Simulation summary

With DFT (r2SCAN), we obtain for InV₃O₉ in C2/c a pressure coefficient dω/dp of the highest optical phonon of 3.6 cm-1/GPa, a mode Grüneisen parameter γ(ω_max) of 0.11, a minimum Grüneisen coefficient of vibrational modes with wavenumbers of at least 50 cm-1 of -2.5 and an elastic bulk modulus of 31 GPa. With PBEsol+U, we obtain for distrontium copper trioxide (Sr₂CuO₃) in Immm (remark: without LO-TO splitting) a highest-frequency Γ mode without LO–TO splitting of 540 cm^-1.